Calculated properties

Compound & Symmetry & System & Method & Result \\
\hline
tetragonal ordered In$_{0.8}$Ga$_{0.2}$As & I$\bar{4}$m2, no. 119 & - & PBEsol & calculated E$_{LUMO}$ − E$_{HOMO}$ 0.000 eV \\
KAuCdSe2 & P-1 & Ba substituting for K, 1 in 6 & PBEsol & ΔE$_{sub}$ -0.6 eV \\